DD-r2SCANH run on mercury tetraborate (space group Cmcm, #63) finished: computed band gap = 6.2 eV
mBEEF run on W2VS3Se3 (space group Cm, #8), -3% biaxial strain in the (100) plane finished: computed band gap = 0.0 eV
BEEF-vdW run on NbCo3 (space group R-3m, #166) finished: computed band gap = 0.0 eV
N12-SX run on LiBiO2 (space group P63/mmc, #194) finished: computed band gap = 1.6 eV
PBEsol run on Li2ReSe3 (space group R-3c, #167) finished: computed band gap = 0.0 eV
HSEsol run on C4H12Br4FeAs (space group F-43m, #216), at 3 GPa finished: computed band gap = 2.8 eV
r2SCAN+D3(BJ)-ATM run on Cs2CaZn2S4 (space group C2/m), -1% uniaxial strain along [010] finished: computed band gap = 3.1 eV
DD-PBE0 run on NaLiTiF6 (space group P312, #149) finished: computed band gap = 9.7 eV
HSE06 run on BaLuLiS2Te (space group Cmcm, #63) finished: computed band gap = 1.9 eV
SOGGA run on Cu2CdGeS2Te2 (space group Fmm2), +1.5% uniaxial strain along [001], other dimensions held finished: computed band gap = 0.0 eV
PBEsol+DMFT run on palladium monogermanide (space group F-43m, #216) finished: computed band gap = 0.0 eV
HSE06 run on SnHfWS6 (space group P3m1, #156) finished: computed band gap = 0.0 eV